r2SCAN+rVV10 gives triclinic B₂NdO₈Tc [P1̄, No. 2] a scattering efficiency S of the strongest band at Raman shifts above 50 cm⁻¹ of 77.5 10⁻⁹ per cm and steradian, a total Raman efficiency S_tot for shifts above 50 cm⁻¹ without LO lines of 640.7 10⁻⁹ per cm and steradian, an integrated intensity of the strongest Raman mode normalized to the total spectral area of 12 % and a maximum phonon frequency ω_max at the Gamma point (no NAC) of 1461 cm⁻¹.